Calculated properties

strontium hafnium sulfide (Sr<sub>2</sub>HfS<sub>4</sub>) in Pbam, (100) facet, d<sub>slab</sub> = 18.2 Å by HSE12s+SOC -> IP 5.8 eV